Task: estimate the MACE-MPA-0 (machine-learned potential) result for an As_Se center in Cd8SeTe7 in P3m1 (substituted fraction x = 1/4).
Answer: energy of substitution 1.13 eV

Q: What does rVV10 give for an Al_Sn center in Hf2ZrSnSe8 in P3m1 (substituted fraction x = 1/4)?
A: The energy of substitution is -0.59 eV.

Q: What does r²SCAN+D3(BJ)-ATM give for a Ga_Cd center in Cu2CdSiS2Se2 in C2 (substituted fraction x = 1/4)?
A: The energy of substitution is 1.08 eV.

Q: What does PET-OMat-S (machine-learned potential) give for a Ni_Cu center in CuPSe in Pnma (substituted fraction x = 1/8)?
A: The energy of substitution is 0.09 eV.

Task: estimate the MS0 result for a W_Co center (6-fold site) in Hf4Co7Ge6 in Im-3m (substituted fraction x = 1/14) (remark: doubtful: it includes the strain energy of another functional's geometry).
Answer: energy of substitution 0.62 eV

Task: estimate the SOGGA11 result for a Ca_Ba center in Ba2Au3SnSb4 in C222 (substituted fraction x = 1/6) (remark: doubtful: it includes the strain energy of another functional's geometry).
Answer: energy of substitution 0.97 eV

Task: estimate the PET-OMAD-S (machine-learned potential) result for a Mg_Zn center (site 3 of 3) in CdHg4Zn3S8 in P3m1 (substituted fraction x = 1/9).
Answer: energy of substitution -1.36 eV

Q: What does DFT-LDA give for S substituting for Sb (next to 2 Ga and 2 In) in InGa4P2Sb3 in Cm (1 in 9) (remark: doubtful: it includes the strain energy of another functional's geometry)?
A: The energy of substitution is -0.62 eV.

Q: What does OFR2 give for Mn substituting for Mg in MgNiN in P42/mmc (1 in 8) (remark: doubtful: it includes the strain energy of another functional's geometry)?
A: The energy of substitution is 0.91 eV.

Task: estimate the DFT-LDA result for a Se_S center in Ag2HgGeSTe3 in Cm (substituted fraction x = 1/4) (remark: doubtful: it includes the strain energy of another functional's geometry).
Answer: energy of substitution 0.25 eV

Q: What does r²SCAN give for a Sn_In center (site 2 of 3) in In3P2As in P-4m2 (substituted fraction x = 1/24)?
A: The energy of substitution is 1.30 eV.

Q: What does r²SCAN give for a Zr_Ti center in TiAlN in I-4m2 (substituted fraction x = 1/10)?
A: The energy of substitution is 0.12 eV.

Q: What does GGA-PBEsol give for a Bi_As center (next to 4 Ga) in Ga4BAs5 in I-4 (substituted fraction x = 1/15)?
A: The energy of substitution is 1.24 eV.

Q: What does HSE give for a Te_As center (site 6 of 8) in Ga3AlAs4 in P3m1 (substituted fraction x = 1/24) (remark: doubtful: it includes the strain energy of another functional's geometry)?
A: The energy of substitution is 1.33 eV.

Task: estimate the HSE result for a Hg_Na center in Cs2NaLi3As2 in Pm (substituted fraction x = 1/4).
Answer: energy of substitution 0.67 eV

Task: estimate the GGA-PBEsol result for a Ta_Sr center in SrLaCu2As2 in P-3m1 (substituted fraction x = 1/4).
Answer: energy of substitution 4.31 eV

Task: estimate the MACE-MPA-0 (machine-learned potential) result for Al substituting for Pd in PdSnSe3 in C2/m (1 in 6) (remark: doubtful: it includes the strain energy of another functional's geometry).
Answer: energy of substitution -0.50 eV

Q: What does r²SCAN give for a Ga_B center in YRh2NiB in P2/m (substituted fraction x = 1/6)?
A: The energy of substitution is 1.88 eV.

Q: What does r²SCAN give for O substituting for N in Zr2TiMo3N6 in P312 (1 in 18) (remark: doubtful: the cells may differ in a second way, such as a distortion that only some of them made, so their differences needn't come from the stated change)?
A: The energy of substitution is -2.03 eV.

Task: estimate the N12 result for an In_Sn center (next to 2 S and 4 Se) in ZrSn3S4Se4 in Cm (substituted fraction x = 1/6).
Answer: energy of substitution 0.49 eV

Q: What does optB88-vdW give for a Ta_Nb center in ZrNbRuC in P-6m2 (substituted fraction x = 1/8) (remark: doubtful: it includes the strain energy of another functional's geometry)?
A: The energy of substitution is -0.25 eV.

Task: estimate the GGA-PBEsol result for Ag substituting for Au in LaAuBi2 in P4/nmm (1 in 8).
Answer: energy of substitution 0.20 eV

Q: What does r²SCAN give for a Sn_Si center in ZnIn6SiN8 in P-42m (substituted fraction x = 1/4)?
A: The energy of substitution is 2.86 eV.

Q: What does HSE give for a Te_S center (next to 1 Cd and 3 Hg) in MgCdHg6S8 in P-42m (substituted fraction x = 1/16) (remark: doubtful: it includes the strain energy of another functional's geometry)?
A: The energy of substitution is 0.32 eV.

Task: estimate the GGA-PBEsol result for a Cd_Y center in YB4 in P4/mbm (substituted fraction x = 1/8).
Answer: energy of substitution 5.01 eV

Q: What does GGA-PBEsol give for Pd substituting for Pt (5-fold site) in LaPt2Ga in Pnma (1 in 16)?
A: The energy of substitution is 0.29 eV.

Task: estimate the MACE-MPA-0 (machine-learned potential) result for a Hf_Ti center (6-fold site) in eta-Ti4Cu2O (substituted fraction x = 1/16).
Answer: energy of substitution 0.28 eV

Task: estimate the SevenNet-0 (machine-learned potential) result for a Zr_Nb center (site 2 of 5) in TiNb5Al2C4 in P3m1 (substituted fraction x = 1/20).
Answer: energy of substitution -0.31 eV

Task: estimate the WC result for a Zn_Ga center (site 3 of 3) in InGa5P6 in Pmm2 (substituted fraction x = 1/10) (remark: doubtful: it includes the strain energy of another functional's geometry).
Answer: energy of substitution 0.82 eV

Task: estimate the PET-OMat-S+D3(BJ) (machine-learned potential) result for Ni substituting for Rh in ScRhTe in F-43m (1 in 8).
Answer: energy of substitution 0.95 eV

Task: estimate the GGA-PBEsol result for N substituting for O in RaBiO2I in C2/c (1 in 12).
Answer: energy of substitution 4.96 eV

Task: estimate the GGA-PBEsol result for a Mn_W center in V6WGe in Pm-3 (substituted fraction x = 1/4).
Answer: energy of substitution -0.64 eV